formula & symmetry & system & functional & remark & result \\
\hline
solid Ni(C6H14NO)2 (C6H14NO has SMILES CN(C)C(C)(C)C[O-]) & - & molecular lattice, primitive orthorhombic, sp. gr. Pbca, Z = 4 & r2SCAN+rVV10//rev-vdW-DF2 & the same calculation in rev-vdW-DF2 missed its lab check on differences between like compounds; melting and decomposition are ignored & log10 of the 25 °C saturation vapor pressure in Pa -6.6; log10 of the 125 °C saturation vapor pressure in Pa -0.8; log10 of the 175 °C saturation vapor pressure in Pa 1.1; log10 of the 225 °C saturation vapor pressure in Pa 2.6; sublimation point at 1 Torr 482 K \\
amorphous phase of In-Ga-Zn-O with 4:1:1 cation stoichiometry & - & In atom (bonded to 5 O at 2.06 to 2.27 Å), pristine, quenched model 1 & HSE06 on r2SCAN geometries & such values missed their lab check, which had only other elements; a learned potential made the glass; the sign means little, as η is near 1 & ¹¹⁵In nuclear quadrupole coupling constant (C_Q) 143 MHz \\
amorphous Al$_2$O$_3$ with 7.2 OH/nm² & - & reaction O-H* + InCp → O-In* + CpH (InCp = (cyclopentadienyl)indium), 1.11 nm² periodic slab, gas held at 10 Pa & transition-state theory on rev-vdW-DF2//r2SCAN+rVV10 & this method missed its lab check on sticking probabilities; one patch of a glass that a learned potential made; the adsorbed molecule has a nearly broken bond; the slab has a lower form & log10 of the net turnover frequency in s⁻¹ at 150 °C, neglecting competing reactions 1.5; log10 of the net turnover frequency in s⁻¹ at 250 °C, neglecting competing reactions 1.3; log10 of the net turnover frequency in s⁻¹ at 350 °C, neglecting competing reactions 1.1; log10 of the net turnover frequency in s⁻¹ at 450 °C, neglecting competing reactions 1.1 \\
(Zn, Ti)-codoped w-AlN with Zn on 16.7% and Ti on 16.7% of cation sites & - & (0001) film, ε$_{xx}$ = ε$_{yy}$ = 0%, single SQS cell (Al$_{32}$Zn$_8$Ti$_8$N$_{48}$) & r2SCAN+rVV10 & - & volume/cation 21.79 Å3; c/a lattice parameter ratio 1.590; u$_{avg}$ (wurtzite internal parameter) 0.3833; mean in-plane stress (tensile positive) 0.0 GPa \\
SiCH3/Ni(111) & - & - & rev-vdW-DF2 & - & net adsorbate charge (Bader partitioning of the electron density) 0.67 e; adsorption-induced work function shift Δφ for a surface area of 0.85 nm² per adsorbate -0.75 eV; maximum harmonic vibrational wavenumber of the adsorbate 3030 cm⁻¹ \\
TiF$_2$* + H* → TiF* + HF* on the Si-terminated C49-TiSi$_2$(021) surface (lattice parameters a < c < b) & - & - & harmonic transition-state theory on r2SCAN+rVV10//rev-vdW-DF2 & the same calculation in rev-vdW-DF2 missed its lab check on barriers; the surface itself rearranges; the saddle is only one stage's, and another may be higher; DFT didn't follow the whole path & log10 of the forward rate constant in s⁻¹ at 200 °C, per site at unit coverages -6.0; log10 of the forward rate constant in s⁻¹ at 300 °C, per site at unit coverages -2.5; log10 of the forward rate constant in s⁻¹ at 400 °C, per site at unit coverages -0.1 \\
gas-phase dissociative electron attachment e⁻ + AsH(tBu) → As(tBu) + H⁻ & - & - & r2SCAN-D4//ωB97X-D3(BJ) & not checked against measurements & thermochemical threshold at 0 K 2.23 eV \\
hcp elemental ruthenium & P6$_3$/mmc & Cr–vacancy pair moving on the Ru sublattice, path: the lowest for long-range travel & RPBE & - & migration barrier E$_m$ 1.85 eV \\
RhF$_4$ + F⁻ channel of DEA to gaseous RhF$_5$ & - & - & r2SCAN-D4//ωB97X-D3(BJ) & not checked against measurements & thermochemical threshold at 0 K -1.43 eV \\
Mo (110), bare & - & reaction SiMe3(NEt2) → C7H18NSi* + H* (by C-H scission; SiMe3(NEt2) = (diethylamino)trimethylsilane), 1.12 nm² supercell & rev-vdW-DF2//r2SCAN+rVV10 & r2SCAN+rVV10 missed its lab check on barriers & activation barrier from the adsorbed state 0.39 eV; transition-state energy relative to the separated reactants -0.56 eV \\
amorphous phase of In-Ga-Zn-O with 2:1:1 cation stoichiometry & - & Ga atom (bonded to 5 O; 3.41 Å from the defect) at interstitial H (charge -1; as H on metal; nearest metals In at 1.7 Å, In at 2.1 Å, Zn at 2.5 Å, In at 3.2 Å and In at 3.4 Å) & HSE06 on r2SCAN geometries & such values missed their lab check; a learned potential made the glass; usually not the lowest form at this charge; includes a lasting rearrangement of the glass & nuclear quadrupole coupling constant C_Q of ⁷¹Ga -14.4 MHz \\
Hf(NEtMe)4 adsorbed on bare β-Mo2N(001) & - & molecular adsorbate, areal density 0.69 nm⁻² & vdW-DF2 & the same calculation in r2SCAN+rVV10 missed its lab check; the surface is metastable, as it has a lower form & binding energy to the surface (negative if bound) -2.01 eV \\